First-principles data

Within r2SCAN meta-GGA, interstitial H in amorphous InGaZnO4 (cooled at 270 K/ps) (charge -1, with H bonded to Ga at 1.56 Å, and 2.60 Å from the nearest O) (remark: a learned potential made the glass; this method's wavenumbers just missed their lab check) is found to have a wavenumber of the stiffest harmonic H mode of 1899 1/cm and a Bader charge on H of -0.39 e.